Q: What does r2SCAN give for ordered BaZn₀.₅Cd₀.₅ [Fm3̄m, cubic]?
A: The formation energy from the elements is -0.24 eV atom⁻¹.

Q: What does LMBJ give for NaLi₂VO₄ [I4̄2m, tetragonal]?
A: The m_e* is 5.28 m_e.

Task: estimate the LAK result for TiNi₂Si₂ [P4/mbm, tetragonal] (in the unit cell of MoNi₂Si₂).
Answer: calculated band gap 0.00 eV

Q: What does PBEsol give for Na₃VO₄ [I4̄2m, tetragonal]?
A: The lowest optical-branch frequency at the BZ center (negative for an imaginary mode) is 131.9 1/cm, the average electronic part of the relative permittivity is 2.679, the direction-averaged n(0) is 1.637 and the signed birefringence (n_ε − n_ω) is -0.003.

Task: estimate the PBEsol on HSE06 bands with spin–orbit coupling result for BaS2 [I4/mcm] (+0.5% biaxial strain in the (001) plane).
Answer: 300 K hole mobility μ_p, avg. over crystal directions 25.74 cm²/Vs, μ_h (strain-plane average, 300 K) 33.91 cm²/Vs and μ_h (300 K, perpendicular to the strained plane) 9.408 cm²/Vs

Task: estimate the r2SCAN0 result for Al₃As₂Bi [P3m1, trigonal].
Answer: calculated E_g^dir 1.530 eV

Task: estimate the PBEsol result for Al₂B₂AsP₃ [Pm, monoclinic].
Answer: hardness (Vickers, empirical estimate) 10.70 GPa, speed of sound (longitudinal, polycrystalline) 8.022 km/s, polycrystalline shear wave velocity 4.754 km/s and elastic Debye temperature θ_D 620.5 K

Task: estimate the PBEsol result for NaHClBr [Cm, monoclinic] ((100) biaxial strain, ε = -0.75%).
Answer: ε(0) 7.6

Q: What does PET-OMat-S (machine-learned potential) give for Mo₂WRu₃Ni₆ [C2/m, monoclinic] ((001) plane strained biaxially by -3.6%, remaining dimensions unchanged)?
A: The lowest optical-branch frequency at the BZ center (negative for an imaginary mode) is 93.25 1/cm.

Task: estimate the PET-OMat-S+D3(BJ) (machine-learned potential) result for Li₇TaO₆ [R3, rhombohedral] ((0001) biaxial strain, ε = +1.2%).
Answer: total energy per atom referenced to zero strain 1.478 meV atom⁻¹ and mean biaxial stress (tension positive) 2.152 GPa

Task: estimate the HSE06 result for InAl₂As₃ [Imm2, orthorhombic] ((001) biaxial strain, ε = -3.6%).
Answer: calculated E_g^dir 2.024 eV, total energy per atom referenced to zero strain 22.99 meV atom⁻¹ and mean biaxial stress (tension positive) -4.309 GPa

Q: What does RPA@r2SCAN give for Ir2InAl [P4/mmm]?
A: The formation energy from the elements is -0.56 eV atom⁻¹.

Task: estimate the WC result for BeS [P42/mnm].
Answer: calculated band gap 3.12 eV
When BeS (F-43m) is measured, the band gap is 5.5 eV.

Task: estimate the MACE-MPA-0 (machine-learned potential) result for YWO₄ [Cmmm, orthorhombic].
Answer: bulk modulus B_0 169 GPa

Task: estimate the PBEsol result for YAgS₂ [P3m1, trigonal].
Answer: a 4.002 angstrom, c lattice constant 6.428 angstrom, ρ 4.858 g/cc and average nearest-neighbor distance 2.529 angstrom

Task: estimate the PBEsol result for ordered Ba₀.₅Ca₀.₅NiSi [P4mm, tetragonal] (remark: without LO-TO splitting).
Answer: highest-frequency Γ mode without LO–TO splitting 355 1/cm

Task: estimate the r2SCAN result for ordered Ga₀.₂₅Al₀.₇₅P₀.₇₅As₀.₂₅ [P3m1, trigonal].
Answer: ε(0) 10.2

Task: estimate the HSE06 result for ordered RbCl₀.₂₅Br₀.₇₅ [Pm3̄m, cubic] (uniaxial strain ∥ [110]: -1.2%) (remark: without LO-TO splitting).
Answer: highest-frequency Γ mode without LO–TO splitting 93 1/cm

Q: What does LDA give for Co4As3PSeS3 [R3] (remark: doubtful: it includes the strain energy of another functional's geometry)?
A: The E_mix (ref. Co₄P₄SeS₃ and Co₄As₄SeS₃, both R3) is -3.184 meV atom⁻¹.

Q: What does r2SCAN give for zinc-blende AlAs [F4̄3m, cubic] ([001], [110] shear strain component = +2.4%)?
A: The average nearest-neighbor distance is 2.446 angstrom, the shortest Al–X distance (X in the first shell) is 2.446 angstrom and the first-shell Al bond distance (max.) is 2.470 angstrom.

Q: What does r2SCAN give for BaSr₂SnO [P4/mmm, tetragonal]?
A: The mean atomic volume is 29.2 Å³ per atom.

Q: What does MACE-MPA-0 (machine-learned potential) give for MgGaAsO [Pca2₁, orthorhombic]?
A: The formation energy from the elements is -1.32 eV atom⁻¹.

Q: What does HSE06 give for Ge₃Se₅O [P1, triclinic]?
A: The calculated band gap is 1.95 eV.

Q: What does PBEsol give for YNbS₄ [P2/c, monoclinic]?
A: The formation energy from the elements is -1.39 eV atom⁻¹.